Calculations on LaTa5N4 [C2/m] with r²SCAN yield an E_form of -1.16 eV per atom.